HSE06 predicts that BeB2CN4 (space group Pmn21) has a calculated electronic band gap of 6.83 eV.
G0W0 from r2SCAN gives Rh3Pa3Sb4 (space group I-43d) (start: r²SCAN) a min. Eg^dir (G0W0, r2SCAN start) of 1.06 eV and a ΔEg (direct minus fundamental, G0W0 from r²SCAN) of 0.22 eV.
HSE06 predicts that InZnLiAsP (space group P3m1) has a valence-band DOS effective mass md* from HSE06 of 0.45 mₑ, a m*_DOS,e (HSE06) of 0.12 mₑ, a Nv*K* for holes (HSE06) of 1.0, a HSE06 hole effective mass along the lightest direction of 0.34 mₑ, a HSE06 hole effective mass along the heaviest direction of 1.59 mₑ and a smallest HSE06-calculated vertical energy distance from the hole band to the next band near the VB edge of 0.13 eV.
r2SCAN gives NH4Na2Tl3Be2InAlF14 (space group P1) a modulus of rigidity of 15 GPa and a tensile modulus of 40 GPa.